Simulation summary

Formula & Case & Theory & Remark & Result \\
\hline
PH adsorbed on Si-terminated MnP-type RhSi(011) (axes b < a < c) & - & rev-vdW-DF2 & this method missed its lab check & formation energy with PH$_{3}$(g) and H$_{2}$(g) as reference states -1.01 eV \\
slab model of the orthorhombic Pca21 HfO$_{2}$ (111) surface (free-standing, 6 cation layers) & c as the polar axis, unpassivated & r²SCAN+rVV10 & not checked against measurements & mean M–(μ_2-O) bond distance on the face with positive bound charge 2.04 Å; average Bader charge of O_2c on the P+ surface -1.31 e; mean M–(μ_3-O) bond distance on the face with positive bound charge 2.14 Å; average Bader charge of O_3c on the P+ surface -1.34 e; mean M–(μ_4-O) bond distance on the face with positive bound charge 2.17 Å; average Bader charge of O_4c on the P+ surface -1.34 e \\
monoclinic Ga$_{2}$O$_{3}$ & vacancy-N pair (V$_{Ga}$–N$_{O}$), lowest-energy structure taken separately for each charge & r²SCAN & its two charges lie on unlike sites or axes; not checked against measurements & (+4/+3) thermodynamic transition level above the valence band edge 0.85 eV; ∂(ε(+4/+3) − E$_{VBM}$)/∂P -29 meV/GPa; pressure dependence of the (+4/+3) level depth below E$_{C}$, d(E$_{C}$ − E$_{T}$)/dP 74 meV/GPa \\
NH$_{3}$ adsorbed on fluorinated rutile GeO$_{2}$(110) with 5.6 terminal and 5.6 bridging F per nm² & adsorbed without dissociation, 0.93/nm² & r²SCAN+rVV10 in VASP & not checked against measurements; depends on the slab's thickness & adsorption energy E$_{ads}$ (negative = exothermic) -0.39 eV \\
isolated neutral Mn–Au atom pair & putative electronic ground state & scalar-relativistic r²SCAN & - & ε$_{HOMO}$(R = 1.3 Å) -3.63 eV; ε$_{HOMO}$(R = 1.4 Å) -3.55 eV; ε$_{HOMO}$(R = 1.5 Å) -3.11 eV; ε$_{HOMO}$(R = 1.6 Å) -3.60 eV; ε$_{HOMO}$(R = 1.8 Å) -4.11 eV; ε$_{HOMO}$(R = 2 Å) -4.40 eV \\
reaction SiH2OC(CH3)(CHC(CH3)(O))* → SiHOC(CH3)(CHC(CH3)(O))* + H* on Ni/Si-terminated NiSi(010) (axes b < a < c) & - & rev-vdW-DF2 & not checked against measurements & ΔE$_{r}$ (each adsorbed species calculated separately) 0.05 eV \\
the reaction MoO2Br2* + B* → MoO2Br* + BBr* on Mo(111) & - & harmonic transition-state theory on RPBE//rev-vdW-DF2 & only an estimate, as no saddle converged; a reactant or product has no intact minimum & base-10 logarithm of the per-site forward rate constant in s⁻¹ at 200 °C and unit coverages 3.2; base-10 logarithm of the per-site forward rate constant in s⁻¹ at 300 °C and unit coverages 4.8; base-10 logarithm of the per-site forward rate constant in s⁻¹ at 400 °C and unit coverages 5.9 \\
substitutional Mo on the Ni site 0.7 Å below the Ni-terminated δ-Ni$_{2}$Si(100) surface & unit cell with b < a < c & BEEF-vdW on rescaled rev-vdW-DF2 geometries & the same calculation in rev-vdW-DF2 missed its lab check on pure metals & energy of the impurity at this site relative to the same kind of site 3.8 Å deep (negative means more stable here) 0.61 eV \\
an O vacancy near the interface of amorphous SiO2 on amorphous InGaZnO4 & 5.9 Å into the amorphous SiO2 from interface 2, total charge 0, reaction: Si-Si + H2O → Si-OH + H-Si & r²SCAN & one path at one site in one model; not checked against measurements & E$_{IS}$ relative to neutral site + H$_{2}$O(g) -0.32 eV; E$_{TS}$ − E(site⁰) − E(H$_{2}$O, gas) 1.55 eV; energy of the final state with respect to the neutral site plus free H$_{2}$O -0.31 eV \\
bare TiN(100) & reaction Ru(tmm)(CO)3 → Ru(tmm)(CO)2* + CO* (Ru(tmm)(CO)3 = tricarbonyl(trimethylenemethane)ruthenium) at a full inhibitor layer of benzotriazole (bound by benzotriazole → C6H4N3* + ½ H2; 5.0 per nm²), 1.78 nm² cell, gas at 10 Pa & transition-state theory on rev-vdW-DF2//r²SCAN+rVV10 & not checked against measurements; a surface atom is drawn up, over an unknown barrier; from a constrained structure, not a true saddle; its electronic state is in doubt; the final products' energy is unknown; with estimated vibrations & log10 of the site-normalised net rate (s⁻¹) at 150 °C, parallel reactions not considered -74.9; log10 of the site-normalised net rate (s⁻¹) at 250 °C, parallel reactions not considered -61.0; log10 of the site-normalised net rate (s⁻¹) at 350 °C, parallel reactions not considered -51.6 \\
amorphous Al$_{2}$O$_{3}$ surface at a coverage of 7.2 OH per nm² & S atom (bonded to O of the surface; accepting 2 H bonds from O) of adsorbed atomic S, adsorbed at a surface density of 0.90 × 10¹⁴ per cm² & r²SCAN ΔSCF on r²SCAN+rVV10 geometries & not checked against measurements; one small patch, and a learned potential made the glass; the surface is metastable, as it has a lower form; at best metastable, as a reacted form is lower & initial-state contribution to the S 2p3/2 core-level shift relative to S bonded to 2 H in gas-phase H$_{2}$S -0.75 eV \\
the reaction MoOCl2* → MoOCl* + Cl* on Mo/N-terminated β-Mo2N(001) & - & harmonic transition-state theory on optB88-vdW//rev-vdW-DF2 & the same calculation in rev-vdW-DF2 missed its lab check on barriers & log₁₀ of the forward rate constant k$_{f}$ (s⁻¹) at 200 °C 12.4; log₁₀ of the forward rate constant k$_{f}$ (s⁻¹) at 300 °C 12.5; log₁₀ of the forward rate constant k$_{f}$ (s⁻¹) at 400 °C 12.5; log10 of the reverse rate constant in s⁻¹ at 300 °C, per site at unit coverages 7.9 \\